DFT results

Within PBE+D3(BJ), Zr3Se2S4 in P-1 (+1% biaxial strain in the (001) plane, other dimensions held) is found to have a directionally averaged hole effective mass (harmonic mean) of 0.543 m0, a total energy per atom referenced to zero strain of 1.701 meV atom⁻¹ and an avg. in-plane stress (+ = tension) of 1.469 GPa.
Within GGA-PBEsol, a 2D form of ZrPtS2Se2 (+3.2% biaxial strain in its plane) is found to have a directionally averaged hole effective mass (harmonic mean) of 0.686 m0, a total energy per atom referenced to zero strain of 18.45 meV atom⁻¹ and an average in-plane stress (tensile positive) of 2.467 N/m.
Within GGA-PBEsol, La3Ti2N3O4 in I-4m2 is found to have a directionally averaged hole effective mass (harmonic mean) of 0.569 m0.
Within GGA-PBE, GdAlO3 in R-3c, no. 167 (+3% uniaxial strain along [1-100], other dimensions held) (remark: doubtful: the cells may differ in a second way, such as a distortion that only some of them made, so their differences needn't come from the stated change) is found to have a directionally averaged hole effective mass (harmonic mean) of 0.960 m0, a total energy per atom referenced to zero strain of 9.035 meV atom⁻¹ and an axial stress under uniaxial loading (tensile positive) of 9.463 GPa.
Within GGA-PBE, NaLiS2 in P63/mmc, no. 194 is found to have a directionally averaged hole effective mass (harmonic mean) of 0.762 m0, a c11 of 56.34 GPa, a c12 of 24.09 GPa, a c13 of 13.34 GPa and a c33 of 58.78 GPa.
TiSiO4 in P2, no. 3 was studied in r²SCAN (remark: doubtful), where its directionally averaged hole effective mass (harmonic mean) equals 2.092 m0.
Within AM05, pyrochlore Pb2Ta2O7 in Fd-3m (at 12 GPa) is found to have a directionally averaged hole effective mass (harmonic mean) of 1.673 m0.
ZrPtGe in F-43m, no. 216 was studied in LDA+SOC, where its directionally averaged hole effective mass (harmonic mean) equals 0.328 m0.
MgZn4Se5 in R3m, no. 160 was studied in PBE+D3, where its directionally averaged hole effective mass (harmonic mean) equals 0.295 m0.
Within mBJ, KNaSbNbO6 in F-43m, no. 216 (+1.5% biaxial strain in the (110) plane) (remark: doubtful) is found to have a directionally averaged hole effective mass (harmonic mean) of 1.792 m0.
MgZn2Te3 in Imm2, no. 44 was studied in DFT-LDA, where its directionally averaged hole effective mass (harmonic mean) equals 0.243 m0.
Within r²SCAN, MgCdZn2O4 in Amm2, no. 38 (+1.6% uniaxial strain along [010]) is found to have a directionally averaged hole effective mass (harmonic mean) of 0.668 m0.
Within GGA-PBEsol, Cu2GaAlO4 in Pnnm, no. 58 (-3% biaxial strain in the (001) plane) (remark: doubtful) is found to have a directionally averaged hole effective mass (harmonic mean) of 4.085 m0.
Within rVV10, PbSnO2 in Cmc21, no. 36 (at 1.5 GPa) (remark: doubtful) is found to have a directionally averaged hole effective mass (harmonic mean) of 1.793 m0.
Within GGA-PBEsol, BaPbZr2O6 in Pmm2, no. 25 (remark: doubtful) is found to have a directionally averaged hole effective mass (harmonic mean) of 1.661 m0.
Within DFT-LDA, Cs2In2Br3F3 in R3m, no. 160 (+2.4% biaxial strain in the (0001) plane) is found to have a directionally averaged hole effective mass (harmonic mean) of 1.271 m0, a total energy per atom referenced to zero strain of 4.218 meV atom⁻¹ and an avg. in-plane stress (+ = tension) of 1.073 GPa.